Simulation summary

According to PBEsol on HSE06 geometries, Hf on La's site next to a vacancy of La in hexagonal La2O3 [P-3m1] (charge +1, spin 1/2, about C1 symmetry, nucleus: La with 8 O at 2.29 to 2.95 Å, 2.79 Å from the atom with the most spin) (remark: a lower, rearranged state exists; the isotropic part lacks core polarization) has a ¹³⁹La isotropic hyperfine coupling constant of -8.15 MHz and a ¹³⁹La dipolar hyperfine term A_dip (A∥ = A_iso + 2A_dip) of 3.19 MHz.